First-principles data

When MoNi5Al4 in P4/mmm is calculated with PET-OMat-S (machine-learned potential), the atomic volume is 12.2 Å³ per atom.

When Hf2Ir3Ni3 in Pmmm (under biaxial strain of +0.75% in the (010) plane) is calculated with DFT (r2SCAN), the electronic DOS in a window of about ±0.2 eV centered on the Fermi energy is 0.819 states/eV per atom, the ΔE vs. the undeformed cell is 1.741 meV/atom and the average of the two in-plane principal stresses (tension taken as positive) is 2.685 GPa.

We ran N12-SX on CsRbCaFeH6 in P3m1 (remark: doubtful) and found that its directional harmonic mean hole mass ⟨1/mh*⟩⁻¹ is 9.201 m0.

When NiAg2CuIn2 in P3m1 (under biaxial strain of -4.5% in the (0001) plane) is calculated with hybrid DFT (HSE06), the electronic DOS in a window of about ±0.2 eV centered on the Fermi energy is 0.227 states/eV per atom.

When KVN2 in Fd-3m is calculated with SG4, the G_VRH is 31.65 GPa, the modulus of elasticity (Hill average) is 86.55 GPa, the elastic stiffness constant C11 is 132.3 GPa, the elastic stiffness constant C12 is 96.85 GPa and the elastic stiffness constant C44 is 46.60 GPa.

We ran r2SCAN+rVV10 on FePb2C6P6 in P-3 and found that its average electron effective mass is 0.42 m0.

We ran PET-OMat-S (machine-learned potential) on Fe7Sn in I4/mmm (-1% uniaxial strain parallel to [001]) and found that its ΔE vs. the undeformed cell is 0.216 meV/atom and its uniaxial stress (tension positive) is -0.602 GPa.

We ran r2SCAN+rVV10 on Ca3Ag2Sn2Sb4 in P-3m1 and found that its heat of formation is -0.58 eV atom⁻¹.

When Au3NbS3Se in R3m is calculated with DFT (LDA), the directional harmonic mean hole mass ⟨1/mh*⟩⁻¹ is 0.442 m0.

When Pd4Ag5 in C2/m (under biaxial strain of +1.5% in the (001) plane) is calculated with EAM (force field), the atomic volume is 16.0 Å³ per atom.

When Fe2Pt6CuAg in Cm is calculated with EAM (force field), the bulk elastic modulus is 226 GPa.

We ran HSEsol on Be2BO3H in R-3c ((0001)-plane biaxial strain: +3%, cell clamped out of plane) and found that its theoretical VBM–CBM gap is 7.35 eV.

When CaLaAuSSe2 in Cmcm is calculated with DFT-PBEsol, the average electron effective mass is 0.21 m0.

When SbCl5 in P6_3/mmc is calculated with r2SCAN+D3(BJ), the heat of formation is -0.85 eV atom⁻¹.

We ran DFT-PBEsol on Sn7SSe4Te2 in R-3m and found that its theoretical VBM–CBM gap is 0.00 eV.

We ran r2SCAN+D3(BJ) on Zr2VS4Se2 in P3m1 (at 6 GPa) and found that its a is 3.423 Å, its c is 17.67 Å, its mass per unit volume is 4.812 g/cc, its mean nearest-neighbour (NN) spacing is 2.517 Å, its shortest Zr nearest-neighbour distance is 2.523 Å and its longest Zr bond length in the first coordination shell is 2.534 Å.